Computed values

With LAK, we obtain for ordered Ta₀.₅Nb₀.₅As (space group #7) a volume of 18 Å³ per atom.
Calculations on K₄Li₂AlGaP₄ (space group #23) (external pressure of 8 GPa) with r2SCAN meta-GGA yield a computed smallest direct gap of 2.336 eV.
Calculations on ScGa2AlN4 (space group I-4) with DFT (PBEsol) yield a hole mass (harmonic mean over directions) of 2.627 m_e, a shear modulus (Hill average) of 74.32 GPa, a Young's modulus (Hill average) of 195.7 GPa, an elastic constant C11 of 236.3 GPa and an elastic constant C12 of 145.4 GPa.
Calculations on MoRuCoSi3 (space group Pmm2) with DFT (PBEsol) yield a formation energy of -0.3 eV per atom.
With DFT (PBEsol), we obtain for Pt₃Mg₇ (space group #229) a volume of 20 Å³ per atom.
Calculations on NbSn₂Te₃SSe₂ (space group #8) with MACE-MPA-0 (machine-learned potential) (remark: doubtful: it includes the strain energy of another functional's geometry) yield a formation energy of -0.4 eV per atom.
Calculations on Y₂NiAl₄Ge₂ (space group #139) with r2SCAN meta-GGA yield a density of states within about 0.2 eV of the Fermi level of 0.323 states/eV per atom.
Calculations on Fe₆PtPd (space group #8) with r2SCAN meta-GGA yield a formation energy of -0.1 eV per atom.
With DFT (PBEsol), we obtain for CrFe₃Te₄ (space group #215) a volume of 23 Å³ per atom.
With SevenNet-l3i5 (machine-learned potential), we obtain for TaNbAsO₇F (space group #38) (remark: without LO-TO splitting) a highest zone-center phonon frequency of 739 cm⁻¹.
Calculations on ordered SnS₀.₈Se₁.₂ (space group #12) with rev-vdW-DF2 yield a mean electron effective mass of 0.31 electron masses.
Calculations on MnNi₂Al₄ (space group #166) with PET-OMat-S (machine-learned potential) yield a bulk modulus of 123 GPa.